Simulation summary

| Compound | Case | Functional | Remark | Result |
|---|---|---|---|---|
| α-cristobalite SiO2(101) with 4.9 single silanols per nm² | band of the Si-O stretch of O bonded to Al and Si (mixed with the Al-O stretch of O bonded to Al and Si; one mode per cell) at the reacting site before the step Al-O-H* + Hf(NMe2)4 → Al-O-Hf(NMe2)3* + HNMe2 (earlier: AlMe3 monomer binds at O-H and loses Me as CH4, then H2O replaces the grafted group's Me with OH, releasing CH4 (twice)), 1.6 nm² cell | GGA-PBEsol | not checked against measurements; rough, from few k-points | total in-plane IR intensity per cell (both components added) 270 km/mol |
| bare amorphous-InGaZnO4 surface | band of the antisymmetric C-H stretch of CH3 bonded to two Zn (the lower in wavenumber of 2 such; one mode per cell) at the reacting site after the step AlMe2* → AlMe* + Me* (earlier: AlMe3 monomer dissociates at its bond to Me), simulation cell of 1.2 nm² | r2SCAN+rVV10 | not checked against measurements; one small patch, and a learned potential made the glass; the product may have lower forms | integrated IR absorption intensity per cell, polarised along the surface normal 0.0 km/mol |
| β-Si3N4(0001) with 6.0 NH2 and 6.0 NH per nm² | band of the twist of NH2 bonded to two Si (mixed with the Mo-N stretch of N bonded to Mo and Si; one mode per cell) at the reacting site after the step N-H* + MoF6 → N-MoF5* + HF, 1.5 nm² cell | rev-vdW-DF2 | not checked against measurements; other bonds also changed, which the equation doesn't show; the product may have lower forms | integrated IR absorption intensity per cell, polarised along the surface normal 13 km/mol |
| H-passivated Si(100)-2×1 surface made up of H–Si–Si–H dimers | band of the bend of CH bonded to two C and Ru (mixed with the C-C stretch of CH bonded to two C and Ru; the 3rd highest in wavenumber of 5 such; 3 modes per cell) at the reacting site after the step Si-H* + Ru(EtCp)(dmpd) → Si-Ru(EtCp)* + Hdmpd (dmpd = 2,4-dimethylpentadienyl), simulation cell of 1.2 nm² | rev-vdW-DF2 | not checked against measurements; the product may have lower forms | integrated IR absorption intensity per cell, polarised along the surface normal 17 km/mol |
| bare Mo(110) | band of the wag of H bonded to Mo and Si (the lower in wavenumber of 2 such; one mode per cell) at the reacting site before the step SiH2Cl* → SiH2* + Cl* (earlier: SiH2Cl2 dissociates at its bond to Cl), 1.1 nm² cell | rev-vdW-DF2 | not checked against measurements | integrated IR absorption intensity per cell, polarised along the surface normal 0.0 km/mol |
| clean Ru(0001) surface | band of the N-C stretch of CH3 bonded to N (mixed with the N-C stretch of CH2 bonded to N and Ru; one mode per cell) at the reacting site after the step NMe2* → MeN=CH2* + H* (earlier: NMe2 is adsorbed alone), simulation cell of 1.0 nm² | r2SCAN+rVV10 | not checked against measurements; the product may have lower forms | integrated IR absorption intensity per cell, polarised along the surface normal 5.6 km/mol |
| hydroxylated m-HfO2(001) with 7.6 bridging OH/nm² | band of the bend of OH bonded to two Hf (the 2nd highest in wavenumber of 3 such; 3 modes per cell) at the reacting site after the step O-H* + O-MoO2Cl* → (O)2MoO2* + HCl (earlier: MoO2Cl2 binds at O-H and loses Cl as HCl), simulation cell of 1.1 nm² | GGA-PBEsol | not checked against measurements; the product may have lower forms; rough, from few k-points | total in-plane IR intensity per cell (both components added) 500 km/mol |
| clean Ir(111) surface | band of the symmetric N-C stretch of CH3 bonded to N (one mode per cell) at the reacting site after the step SiMe3* → SiMe2* + Me* (earlier: SiMe3(NMe2) dissociates at its bond to NMe2), simulation cell of 1.0 nm² | r2SCAN+rVV10 | not checked against measurements; the product may have lower forms | integrated IR absorption intensity per cell, polarised along the surface normal 4.0 km/mol |
| 2×1-reconstructed (100) face of germanium with each row consisting of identically oriented SH–Ge–Ge–H dimers | band of the Ge-H stretch of GeH bonded to three Ge (4 modes per cell) at the reacting site after the step S-H* + HfCl4 → S-HfCl3* + HCl, simulation cell of 1.3 nm² | r2SCAN+rVV10 | not checked against measurements; the product may have lower forms | integrated IR absorption intensity per cell, polarised along the surface normal 24 km/mol |